Crystal & Symmetry & Theory & Result \\
\hline
Mn$_{2}$Ge & P$\bar{6}$2m & r²SCAN & elastic stiffness c13 99.28 GPa; elastic stiffness c33 138.0 GPa; elastic stiffness c44 89.16 GPa; maximum spin magnetic moment on a single atom 3.471 μB; Poisson's ratio ν$_{H}$ in the Hill approximation 0.273; v$_{L}$ (polycrystal) 5.368 km s⁻¹ \\
SnSrTeO$_{6}$ & P312 & GGA-PBEsol & elastic stiffness c13 51.20 GPa; elastic stiffness c33 99.87 GPa; elastic stiffness c44 39.51 GPa; Poisson's ratio ν$_{H}$ in the Hill approximation 0.294; v$_{L}$ (polycrystal) 5.338 km s⁻¹; polycrystalline transverse sound velocity 2.885 km s⁻¹ \\
SrB2PtO6 & R-3 & GGA-PBEsol & elastic stiffness c13 91.75 GPa; elastic stiffness c33 133.2 GPa; elastic stiffness c44 43.19 GPa; Poisson's ratio ν$_{H}$ in the Hill approximation 0.335 \\
Fe2Ni3Cu & P4/mmm & GGA-PBEsol & elastic stiffness c13 166.1 GPa; elastic stiffness c33 294.4 GPa; elastic stiffness c44 135.0 GPa; maximum spin magnetic moment on a single atom 2.548 μB; Poisson's ratio ν$_{H}$ in the Hill approximation 0.301; v$_{L}$ (polycrystal) 6.011 km s⁻¹ \\
InAgSiSe$_{4}$ & I$\bar{4}$ & GGA-PBEsol & elastic stiffness c13 26.94 GPa; elastic stiffness c33 49.32 GPa; elastic stiffness c44 24.46 GPa; Poisson's ratio ν$_{H}$ in the Hill approximation 0.269 \\
RbZnP & P-6m2 & GGA-PBEsol & elastic stiffness c13 8.85 GPa; elastic stiffness c33 58.18 GPa; elastic stiffness c44 15.78 GPa; Poisson's ratio ν$_{H}$ in the Hill approximation 0.224; v$_{L}$ (polycrystal) 4.367 km s⁻¹; polycrystalline transverse sound velocity 2.606 km s⁻¹ \\
Ga$_{3}$CuP$_{2}$Se$_{2}$ & P$\bar{4}$m2 & GGA-PBEsol & elastic stiffness c13 60.12 GPa; elastic stiffness c33 113.5 GPa; elastic stiffness c44 50.75 GPa; Poisson's ratio ν$_{H}$ in the Hill approximation 0.282 \\
GaCuMn & P$\bar{6}$2m & GGA-PBEsol & elastic stiffness c13 81.68 GPa; elastic stiffness c33 220.2 GPa; elastic stiffness c44 65.85 GPa; maximum spin magnetic moment on a single atom 3.011 μB; Poisson's ratio ν$_{H}$ in the Hill approximation 0.278; v$_{L}$ (polycrystal) 5.272 km s⁻¹ \\
Ni4Au3 & I4/mmm & GGA-PBEsol & elastic stiffness c13 183.1 GPa; elastic stiffness c33 195.4 GPa; elastic stiffness c44 78.36 GPa; maximum spin magnetic moment on a single atom 0.533 μB; Poisson's ratio ν$_{H}$ in the Hill approximation 0.389; v$_{L}$ (polycrystal) 4.168 km s⁻¹ \\
PdRh$_{2}$Ru & R$\bar{3}$m & GGA-PBEsol & elastic stiffness c13 143.1 GPa; elastic stiffness c33 513.0 GPa; elastic stiffness c44 112.4 GPa; Poisson's ratio ν$_{H}$ in the Hill approximation 0.278; v$_{L}$ (polycrystal) 6.131 km s⁻¹; polycrystalline transverse sound velocity 3.402 km s⁻¹ \\
CaLaAsSe & R3m & GGA-PBEsol & elastic stiffness c13 38.38 GPa; elastic stiffness c33 85.91 GPa; elastic stiffness c44 41.90 GPa; Poisson's ratio ν$_{H}$ in the Hill approximation 0.245; v$_{L}$ (polycrystal) 4.526 km s⁻¹; polycrystalline transverse sound velocity 2.631 km s⁻¹ \\
Rh$_{2}$WMg & P4/mmm & LDA & elastic stiffness c13 141.8 GPa; elastic stiffness c33 234.3 GPa; elastic stiffness c44 130.4 GPa; Poisson's ratio ν$_{H}$ in the Hill approximation 0.268; v$_{L}$ (polycrystal) 5.292 km s⁻¹; polycrystalline transverse sound velocity 2.979 km s⁻¹ \\
MnCu3Al4 & P4/mmm & GGA-PBEsol & elastic stiffness c13 120.8 GPa; elastic stiffness c33 160.4 GPa; elastic stiffness c44 106.8 GPa; maximum spin magnetic moment on a single atom 1.246 μB; Poisson's ratio ν$_{H}$ in the Hill approximation 0.303; v$_{L}$ (polycrystal) 6.242 km s⁻¹ \\
Ga2AlAs3 & P31m & GGA-PBEsol & elastic stiffness c13 31.80 GPa; elastic stiffness c33 151.8 GPa; elastic stiffness c44 33.15 GPa; Poisson's ratio ν$_{H}$ in the Hill approximation 0.257; Vickers hardness H$_{V}$ from an empirical formula 6.175 GPa; v$_{L}$ (polycrystal) 5.118 km s⁻¹ \\
Ni$_{8}$Pt & I4/mmm & GGA-PBEsol & elastic stiffness c13 189.0 GPa; elastic stiffness c33 319.5 GPa; elastic stiffness c44 143.9 GPa; maximum spin magnetic moment on a single atom 0.692 μB; Poisson's ratio ν$_{H}$ in the Hill approximation 0.305; v$_{L}$ (polycrystal) 5.782 km s⁻¹ \\
SrBa$_{2}$Cl$_{6}$ & P$\bar{6}$2m & GGA-PBEsol & elastic stiffness c13 27.28 GPa; elastic stiffness c33 57.56 GPa; elastic stiffness c44 20.17 GPa; Poisson's ratio ν$_{H}$ in the Hill approximation 0.307 \\
AlCuAg$_{2}$ & P4mm & GGA-PBEsol & elastic stiffness c13 117.7 GPa; elastic stiffness c33 133.4 GPa; elastic stiffness c44 74.11 GPa; Poisson's ratio ν$_{H}$ in the Hill approximation 0.364; v$_{L}$ (polycrystal) 4.510 km s⁻¹; polycrystalline transverse sound velocity 2.082 km s⁻¹ \\
Al$_{3}$Fe$_{8}$ & R$\bar{3}$m & GGA-PBEsol & elastic stiffness c13 75.89 GPa; elastic stiffness c33 380.9 GPa; elastic stiffness c44 72.30 GPa; maximum spin magnetic moment on a single atom 2.353 μB; Poisson's ratio ν$_{H}$ in the Hill approximation 0.295; v$_{L}$ (polycrystal) 6.433 km s⁻¹ \\
ordered Mg$_{0.2}$Cd$_{0.4}$Zn$_{0.4}$Se & R3m & GGA-PBEsol & elastic stiffness c13 37.22 GPa; elastic stiffness c33 95.78 GPa; elastic stiffness c44 15.45 GPa; Poisson's ratio ν$_{H}$ in the Hill approximation 0.347; v$_{L}$ (polycrystal) 3.959 km s⁻¹; polycrystalline transverse sound velocity 1.915 km s⁻¹ \\
MgBeZn2Te4 & P3m1 & GGA-PBEsol & elastic stiffness c13 27.09 GPa; elastic stiffness c33 99.77 GPa; elastic stiffness c44 15.58 GPa; Poisson's ratio ν$_{H}$ in the Hill approximation 0.310; v$_{L}$ (polycrystal) 3.848 km s⁻¹; polycrystalline transverse sound velocity 2.020 km s⁻¹ \\
CrNa$_{2}$KO$_{4}$ & I$\bar{4}$2m & GGA-PBEsol & elastic stiffness c13 33.13 GPa; elastic stiffness c33 42.76 GPa; elastic stiffness c44 20.93 GPa; maximum spin magnetic moment on a single atom 0.774 μB; Poisson's ratio ν$_{H}$ in the Hill approximation 0.316; v$_{L}$ (polycrystal) 4.901 km s⁻¹ \\
Ag$_{3}$NiHf$_{2}$ & P4mm & GGA-PBEsol & elastic stiffness c13 116.2 GPa; elastic stiffness c33 224.3 GPa; elastic stiffness c44 64.09 GPa; maximum spin magnetic moment on a single atom 0.113 μB; Poisson's ratio ν$_{H}$ in the Hill approximation 0.363 \\
Ga$_{2}$Co$_{4}$Mn$_{2}$C & I4/mmm & GGA-PBEsol & elastic stiffness c13 179.8 GPa; elastic stiffness c33 310.4 GPa; elastic stiffness c44 115.6 GPa; maximum spin magnetic moment on a single atom 2.263 μB; Poisson's ratio ν$_{H}$ in the Hill approximation 0.300; v$_{L}$ (polycrystal) 6.328 km s⁻¹ \\
NiMoTiHf & P4mm & GGA-PBEsol & elastic stiffness c13 112.9 GPa; elastic stiffness c33 268.4 GPa; elastic stiffness c44 49.41 GPa; Poisson's ratio ν$_{H}$ in the Hill approximation 0.352; v$_{L}$ (polycrystal) 4.876 km s⁻¹; polycrystalline transverse sound velocity 2.333 km s⁻¹ \\